Calculated properties

Compound	Space group	Method	Result	expt.
NaCaTi2VSiO10	No. 5	DFT (r2SCAN)	hydrostatic piezoelectric coefficient 25.7 pC/N; largest piezoelectric shear coefficient 42.0 pC/N; largest coupling of a shear thickness vibration 18.2 %	-
Li2ZnGe3	No. 31	DFT (r2SCAN)	magnetic moment 0.00 μB/atom	-
Na2CdSiSe4	No. 82	r²SCAN+rVV10	density 3.86 g/cm³; cohesive energy 3.31 eV/atom	-
Au3Tl3P2	No. 166	r²SCAN with spin-orbit coupling	inversion energy by r2SCAN (negative if inverted) -0.40 eV	-
IrSbS	No. 14	DFT (r2SCAN)	density 9.93 g/cm³; energy above competing phases 25 meV/atom; cohesive energy 4.77 eV/atom	IrSbS (tolovkite, P213): density = 10.5 g/cm³
Ni3CdSnS2	No. 166	DFT-PBEsol	resistivity at 300 K of a square wire 8 nm wide 61.2 μΩ cm	-
SrMgGe	No. 62	r²SCAN+rVV10	electron effective mass 0.28 m_e	-
NaIOF2	No. 63	r²SCAN, of the electrons alone, at long wavelengths	refractive index 1.815; birefringence 0.697	-
CsCuIn2S4	No. 119	DFT (r2SCAN)	density 4.54 g/cm³; energy above competing phases 32 meV/atom; cohesive energy 3.54 eV/atom	-
Y2O2(CN2)	P-3m1	r²SCAN+D4	field gradient Vzz at N 1.50 10²¹ V/m²; asymmetry η of the gradient at N 0.00; frequency of ¹⁴N's highest NQR line 0.557 MHz	-
PbZn(SCN)4	No. 5	DFT (r2SCAN)	static dielectric constant 6.3	-
PdPtZn2	No. 123	DFT (r2SCAN)	resistivity at 300 K 3.6 μΩ cm	-
Tl2IBr	Fm-3m	r²SCAN+rVV10	lowest optical vibration at Γ 38 cm⁻¹; highest vibration at Γ, with the longitudinal shift 99 cm⁻¹; mean frequency of the polar vibrations 38 cm⁻¹	-
BaPtP	No. 198	DFT-PBEsol	density 8.77 g/cm³; states at Fermi level 0.34 per eV per atom	-
Cs3OBr	No. 194	r²SCAN+rVV10 with independent particles and HSE06's gap	electronic permittivity by independent particles 3.25; Abbe number 19.5; spread of the onset of absorption between polarisations 0.15 eV; limiting solar efficiency of a film 500 nm thick 2.4 %; absorption coefficient at 589 nm 0.00 per μm	-
La2AsH3	No. 164	DFT (r2SCAN)	energy above competing phases -22 meV/atom	-